crystal  space group  method  result
KAgPO4  Pna21  DFT (r2SCAN)  mean Bader charge (K) 0.88 e; mean Bader charge (Ag) 1.01 e; mean Bader charge (P) 3.83 e; mean Bader charge (O) -1.43 e
Ca$_2$IrPt$_3$Al$_4$  P-4m2, no. 115  DFT (r2SCAN)  width of hyperbolic range 0.00 eV; mean interband ε2 from 800 to 2500 nm 45
MnRuPt6  C2/m  DFT (r2SCAN)  states at the Fermi level 1.00 per eV per atom
NbOBr$_2$  C2, no. 5  r2SCAN+rVV10  energy above hull 0.0 meV/atom; cohesive energy 4.92 eV/atom; density 4.89 g/cm³
NiPt$_3$  C2/m, no. 12  DFT (r2SCAN)  elastic constant (C46) 15.6 GPa
C$_{12}$H$_8$FeN$_4$S$_2$  C2/c, no. 15  r2SCAN+rVV10  electron mass within layers 1.2 m_e; electron density of states mass 3.3 m_e; effective density of conduction states at 300 K 1.5e+20 per cm³; distance to the next conduction band 0.00 eV; hole mass 2.8 m_e; hole mass within layers 1.9 m_e
Pr$_3$Ni$_6$Ga$_2$  Im-3m, no. 229  DFT (r2SCAN)  net moment without 4f moments 0.49 μB per formula unit; magnetisation without 4f moments 0.031 T; spin polarisation at Fermi level percent without 4f moments 13
C$_{18}$H$_{13}$ClN$_2$O  P-1, no. 2  r2SCAN+rVV10  quadrupole coupling size (Cl) 69.1 MHz; highest NQR line (Cl) 34.6 MHz
K3Bi3USe8  R-3m, No. 166  r2SCAN+rVV10  volume 31.8 Å³/atom
Ca$_2$MgPt$_3$Zn$_4$  P-4m2, no. 115  DFT (r2SCAN)  nearest neighbours (Pt–Zn) 2.50 Å; nearest neighbours (Mg–Zn) 2.64 Å; nearest neighbours (Ca–Pt) 3.04 Å
LaTiP2  R-3m, No. 166  DFT (r2SCAN)  unscreened plasma energy of free electrons 3.91 eV; least unscreened plasma energy over polarisations 3.82 eV; lowest plasmon 16.07 eV; sunlight absorbed by an opaque piece 55 %; daylight through a 10 nm film 32 %; width of hyperbolic range 0.00 eV
Mn$_3$GeN  I4/mcm, no. 140  DFT (r2SCAN)  plasma frequency 3.29 eV; rms Fermi velocity 3.72 ×10⁵ m/s; resistivity times mean free path 18.1 ×10⁻¹⁶ Ω m²; lowest plasma frequency 2.98 eV; highest plasma frequency 3.84 eV; resistivity times mean free path along best axis 13.7 ×10⁻¹⁶ Ω m²
NiInGaF$_6$  P312, no. 149  hybrid DFT (HSE06)  calculated band gap 4.34 eV
RhPt$_6$Cu$_2$  P4$_2$/mnm, no. 136  DFT (r2SCAN)  mean interband ε2 from 800 to 2500 nm 100
Sr$_2$LaCoMnO$_7$  Cm, no. 8  r2SCAN+U  mean Bader basin volume (Sr) 15.3 Å³; mean Bader basin volume (La) 18.0 Å³; mean Bader basin volume (Co) 7.1 Å³; mean Bader basin volume (Mn) 6.8 Å³; mean Bader basin volume (O) 12.2 Å³
Fe3Al2Si4  Cmcm  DFT (r2SCAN)  field gradient Vzz (Al) 1.07 ×10²¹ V/m²; field gradient's asymmetry (Al) 0.93; quadrupole coupling size (Al) 3.81 MHz; highest NQR line (Al) 1.02 MHz